Calculations on Al-doped Si$_{3}$Ge (P-4m2, 0.694% of Si sites substituted, 2.5×10²⁰ cm⁻³) (ordered alloy, periodic array of neutral dopants, site beside 2 Si and 2 Ge, at the undoped r2SCAN lattice, site symmetry mm2, no spin-orbit coupling) with LAK on r2SCAN geometries (remark: not checked against measurements; another form is close in energy, and other methods may prefer it) yield a shift on doping of the lowest level into which the valence band edge splits of -0.254 eV, a spectral weight of the lowest level into which the valence band edge splits of 7 %, a shift on doping of the second-lowest level into which the valence band edge splits of 0.062 eV and a spectral weight of the second-lowest level into which the valence band edge splits of 91 %.
Calculations on the Ia-3 phase of In$_{2}$O$_{3}$ in which tungsten substitutes for 6.25% of the indium atoms (1.9×10²¹ dopants per cm³) (charge-neutral periodic doping, site bonded to 6 oxygen atoms, cell fixed to the undoped r2SCAN lattice, dopant site symmetry 2, no spin-orbit interaction) with TASK on r2SCAN geometries (remark: not checked against measurements; another form is close in energy, and other methods may prefer it) yield a shift on doping of the lowest level into which the valence band edge splits (majority spin) of -0.177 eV, a spectral weight of the lowest level into which the valence band edge splits (majority spin) of 38 %, a shift on doping of the second-lowest level into which the valence band edge splits (majority spin) of -0.090 eV and a spectral weight of the second-lowest level into which the valence band edge splits (majority spin) of 47 %.
Calculations on As-doped 2H-WSe$_{2}$ (P63/mmc, 6.25% of Se sites substituted, 2.0×10²¹ cm⁻³) (bulk layered material, ordered neutral dopants, lattice constants fixed at pristine r2SCAN+rVV10 values, SOC neglected) with HSE06 on r2SCAN+rVV10 geometries (remark: not checked against measurements) yield a shift on doping of the lowest level into which the valence band edge splits (minority spin) of -0.703 eV, a spectral weight of the lowest level into which the valence band edge splits (minority spin) of 16 %, a shift on doping of the second-lowest level into which the valence band edge splits (minority spin) of 0.402 eV and a spectral weight of the second-lowest level into which the valence band edge splits (minority spin) of 83 %.
With HSE06 on r2SCAN geometries, we obtain for hexagonal ZnO (P63mc) with I substituting for 2.78% of the O atoms (1.2×10²¹ cm⁻³) (periodic dopants in charge state q = 0, undoped lattice parameters from r2SCAN, w/o SOC) (remark: not checked against measurements) a shift on doping of the lowest level into which the valence band edge splits of -0.215 eV, a spectral weight of the lowest level into which the valence band edge splits of 8 %, a shift on doping of the second-lowest level into which the valence band edge splits of 0.057 eV and a spectral weight of the second-lowest level into which the valence band edge splits of 80 %.
With TASK on r2SCAN geometries, we obtain for 4H-SiC (P63mc) at a substitutional Al doping level of 3.8×10²⁰/cm³ (0.781% of Si lattice sites) (neutral dopants periodically arranged on hexagonal sites (4 C neighbors, symmetry 3m), undoped lattice constants from r2SCAN, SOC omitted) (remark: not checked against measurements; another form is close in energy, and other methods may prefer it) a shift on doping of the lowest level into which the valence band edge splits of -0.166 eV, a spectral weight of the lowest level into which the valence band edge splits of 15 %, a shift on doping of the second-lowest level into which the valence band edge splits of 0.058 eV and a spectral weight of the second-lowest level into which the valence band edge splits of 84 %.
Calculations on ZnO (space group P6_3mc) doped with 5.9×10²⁰ cm⁻³ of Zr replacing 1.39% of the Zn atoms (periodic dopants in charge state q = 0, undoped lattice parameters from r2SCAN, w/o SOC) with LAK on r2SCAN geometries (remark: not checked against measurements) yield a shift on doping of the lowest level into which the valence band edge splits of -0.298 eV, a spectral weight of the lowest level into which the valence band edge splits of 17 %, a shift on doping of the second-lowest level into which the valence band edge splits of 0.058 eV and a spectral weight of the second-lowest level into which the valence band edge splits of 74 %.
Calculations on 3C-SiC (F-43m) at a substitutional Ga doping level of 7.6×10²⁰/cm³ (1.56% of Si sites) (periodic dopants in charge state q = 0, undoped lattice parameters from r2SCAN, w/o SOC) with HSE06 on r2SCAN geometries (remark: not checked against measurements; its carriers are neither clearly free nor bound; the valence band edge is ill-defined) yield a shift on doping of the lowest level into which the valence band edge splits of -0.302 eV, a spectral weight of the lowest level into which the valence band edge splits of 18 %, a shift on doping of the second-lowest level into which the valence band edge splits of 0.139 eV and a spectral weight of the second-lowest level into which the valence band edge splits of 80 %.
Calculations on P-doped 2H-MoTe$_{2}$ (P63/mmc, 6.25% of Te sites substituted, 1.6×10²¹ cm⁻³) (bulk layered material, ordered neutral dopants, lattice constants fixed at pristine r2SCAN+rVV10 values, SOC neglected) with LAK on r2SCAN+rVV10 geometries (remark: not checked against measurements; its carriers are neither clearly free nor bound; the valence band edge is ill-defined) yield a shift on doping of the lowest level into which the valence band edge splits of -0.344 eV, a spectral weight of the lowest level into which the valence band edge splits of 46 %, a shift on doping of the second-lowest level into which the valence band edge splits of 0.611 eV and a spectral weight of the second-lowest level into which the valence band edge splits of 49 %.